Computed values

compound, symmetry, system, method, remark, ⟨τph-def⁻¹⟩ at 0.5 THz [ns⁻¹], ⟨τph-def⁻¹⟩ at 1 THz [ns⁻¹]
wurtzite ZnO, P63mc, "Cu on Zn's site, charge +1, 2 unpaired electrons, no free-carrier scattering, 1e20 defects/cm³", r2SCAN + T-matrix and Boltzmann transport, this method missed its lab check on dopants that give free carriers; the defect's scattering is probably a little low; leaves out scattering by the defect's spin or reorientation; the change in the bonds probably reaches beyond the atoms calculated; the longest shear waves are probably too slow; sensitive to a small gap between the defect's levels, 0.047, 0.60